Relaxed structures from a DFT study of the aqueous oxidation of the Al-As bond of AlCl2(H2O)-AsH2 (a cluster model of AlAs) by H2O2; 3 further explicit waters, multistep oxidation

They can include metastable forms and fragments. Learned potentials proposed many of the starting structures.

The reactants' complex (1 Al, 1 As, 2 Cl, 12 H and 6 O atoms, singlet), relaxed in B3LYP-D4 in a continuum of water:
22
pbc="F F F"
O 0.028 0.727 -1.506
Al -1.733 0.667 -1.022
Cl -2.301 -1.451 -1.05
Cl -2.835 1.675 -2.602
As -1.878 1.565 1.24
O 0.417 -0.156 3.017
O 1.405 -0.26 1.977
O 1.413 -1.38 -2.067
O 0.557 -2.282 0.404
O 1.543 1.861 0.233
H 0.654 1.218 -0.861
H 0.532 -0.104 -1.814
H -1.78 3.035 0.856
H -3.398 1.566 1.331
H -0.281 0.415 2.609
H 1.086 -1.03 1.429
H 1.22 -1.878 -1.24
H 1.075 -1.934 -2.788
H 0.659 -3.174 0.771
H -0.393 -2.193 0.197
H 1.543 1.159 0.929
H 2.468 1.954 -0.043

The products' complex (1 Al, 1 As, 2 Cl, 12 H and 6 O atoms, singlet), relaxed in B3LYP-D4 in a continuum of water:
22
pbc="F F F"
O 0.619 1.269 -1.076
Al 0.471 1.373 0.731
Cl 2.451 1.809 1.474
Cl -0.9 2.994 1.128
As -0.488 -0.721 3.012
O -0.131 -0.163 1.292
O -1.593 0.783 -2.286
O -2.235 -0.928 -0.299
O 2.199 -0.577 -1.906
O 1.239 -2.185 0.038
H 0.711 -1.491 0.507
H 1.289 0.586 -1.446
H 0.847 -0.284 3.625
H -1.177 0.565 3.481
H -1.501 -0.673 0.314
H -2.192 1.545 -2.308
H -3.049 -0.737 0.191
H -1.965 0.166 -1.599
H -0.252 1.138 -1.603
H 3.137 -0.394 -1.744
H 0.585 -2.817 -0.296
H 1.935 -1.258 -1.229

An intermediate (1 Al, 1 As, 2 Cl, 12 H and 6 O atoms, singlet), relaxed in B3LYP-D4 in a continuum of water:
22
pbc="F F F"
O 0.034 -1.043 -1.882
Al -1.08 -0.272 -0.513
Cl -2.64 -1.963 -0.509
Cl -2.191 0.973 -2.1
As -2.731 0.994 1.371
O 2.34 -0.606 1.207
O 2.348 0.831 1.088
O 2.593 -1.302 -1.448
O 0.075 1.302 -0.299
O -0.142 -0.98 0.863
H -0.103 -0.719 -2.786
H 1.035 -1.125 -1.733
H -2.898 0.372 2.743
H -2.466 2.409 1.847
H 1.33 -0.821 1.119
H -4.205 1.176 1.076
H 2.667 -1.061 -0.493
H 3.115 -0.635 -1.921
H 0.182 1.909 -1.048
H 0.942 1.226 0.179
H 2.304 1.134 2.014
H -0.509 -1.798 1.224

An intermediate (1 Al, 1 As, 2 Cl, 12 H and 6 O atoms, singlet), relaxed in B3LYP-D4 in a continuum of water:
22
pbc="F F F"
O 1.324 -0.671 -1.458
Al 0.95 0.363 0.129
Cl 1.344 2.397 -0.84
Cl 3.061 -0.066 0.86
As 0.239 -2.032 1.31
O -0.88 0.323 -0.254
O -1.393 1.212 -1.287
O 0.556 1.157 1.875
O -2.047 0.813 2.101
O -0.555 -0.479 -3.25
H 0.665 -0.63 -2.226
H 2.223 -0.666 -1.82
H -1.165 -2.592 1.287
H 0.499 -2.196 2.79
H -1.86 0.611 1.146
H 0.96 -3.276 0.842
H -0.406 1.107 2.159
H -0.728 1.939 -1.307
H -2.582 1.622 2.099
H 1.108 0.886 2.626
H -0.302 -0.034 -4.074
H -1.009 0.211 -2.707

An intermediate (1 Al, 1 As, 2 Cl, 12 H and 6 O atoms, singlet), relaxed in B3LYP-D4 in a continuum of water:
22
pbc="F F F"
O 0.323 -1.73 -1.351
Al -0.378 0.063 -0.94
Cl -1.331 2.005 -0.254
Cl -0.963 0.251 -3.135
As -2.814 -1.215 -0.537
O -0.024 -0.284 0.862
O 0.511 -1.598 1.184
O 1.368 0.783 -1.271
O 2.553 2.239 0.509
O 1.129 1.347 2.619
H -0.24 -2.339 -1.856
H 0.5 -2.142 -0.467
H -4.082 -0.537 -1.004
H -3.1 -2.579 -1.131
H 0.624 0.749 1.999
H -0.224 -2.007 1.676
H 1.845 1.353 -0.573
H 1.51 1.199 -2.136
H 3.483 1.99 0.628
H -3.266 -1.523 0.874
H 2.099 1.99 1.358
H 0.477 1.984 2.948

An intermediate (1 Al, 1 As, 2 Cl, 12 H and 6 O atoms, singlet), relaxed in B3LYP-D4 in a continuum of water:
22
pbc="F F F"
O -0.725 -0.089 -1.185
Al -0.332 1.037 0.213
Cl -1.498 2.775 -0.714
Cl -1.704 0.702 1.942
As 1.78 2.285 0.496
O 0.751 -0.652 0.957
O 0.044 -1.791 1.495
O 2.372 -0.198 2.923
O -0.373 -2.669 -1.105
O -2.357 0.631 -3.103
H -1.338 0.174 -1.941
H -0.591 -1.092 -1.199
H 1.846 2.702 -0.97
H 2.756 1.13 0.296
H 1.408 -0.431 1.707
H -0.742 -1.358 1.904
H 2.738 0.699 2.847
H 1.885 -0.197 3.763
H -1.181 -3.165 -1.31
H -0.301 -2.682 -0.127
H -2.485 1.575 -2.904
H -1.952 0.614 -3.985

An intermediate (1 Al, 1 As, 2 Cl, 12 H and 6 O atoms, singlet), relaxed in B3LYP-D4 in a continuum of water:
22
pbc="F F F"
O -0.708 -0.523 1.56
Al 0.765 0.388 0.722
Cl -0.616 2.087 0.094
Cl 1.579 1.415 2.587
As 2.778 1.592 -0.7
O 1.012 -1.545 -1.516
O 0.257 -0.364 -1.152
O -3.234 -0.091 0.842
O -2.17 -1.181 -1.46
O 1.765 -1.115 0.851
H -0.596 -1.479 1.687
H -1.665 -0.354 1.324
H 2.85 1.483 -2.208
H 2.953 3.09 -0.598
H -3.461 0.853 0.817
H -2.693 -0.796 -0.72
H -3.937 -0.518 1.359
H 4.211 1.205 -0.405
H -2.57 -0.833 -2.273
H -0.714 -0.664 -1.268
H 2.692 -0.991 1.095
H 1.504 -1.66 -0.639

An intermediate (1 Al, 1 As, 2 Cl, 12 H and 6 O atoms, singlet), relaxed in B3LYP-D4 in a continuum of water:
22
pbc="F F F"
O 0.078 -1.057 3.076
Al 0.76 -1.49 -1.498
Cl 0.388 -2.599 -3.335
Cl 2.219 0.092 -1.971
As 1.467 -2.757 0.472
O -0.784 -0.734 -0.951
O -1.515 0.024 -1.947
O -1.379 0.184 1.329
O -0.135 2.365 -1.579
O -0.655 2.63 1.094
H 0.698 -0.465 3.533
H 0.644 -1.633 2.516
H 2.85 -3.107 -0.064
H 0.847 -4.081 0.045
H -1.111 1.177 1.291
H -1.115 0.927 -1.859
H -0.802 -0.276 2.034
H -1.135 -0.22 0.406
H 0.754 1.997 -1.743
H -0.237 3.094 -2.211
H -0.459 2.666 0.125
H -1.377 3.263 1.237

A reactant or product on its own (1 Al, 1 As, 2 Cl, 4 H and 2 O atoms, singlet), relaxed in B3LYP-D4 in a continuum of water:
10
pbc="F F F"
O -1.875 1.486 0.062
Al -0.955 0.03 0.207
Cl -1.611 -1.588 -1.068
Cl -0.712 -0.697 2.227
O 0.693 0.557 -0.382
As 2.395 -0.334 -0.535
H 0.753 1.453 -0.759
H -2.818 1.47 0.271
H 2.393 -0.735 0.936
H 1.738 -1.642 -0.959

A reactant or product on its own (1 Al, 1 As, 2 Cl, 4 H and 2 O atoms, singlet), relaxed in B3LYP-D4 in a continuum of water:
10
pbc="F F F"
O -1.771 0.867 0.856
Al -0.431 -0.291 0.268
Cl 0.408 -1.243 2.011
Cl -1.469 -1.725 -0.957
O 0.623 0.779 -0.557
As 2.166 0.448 -1.471
H -1.562 1.796 1.065
H -2.509 0.587 1.428
H 2.855 -0.421 -0.408
H 1.691 -0.798 -2.234
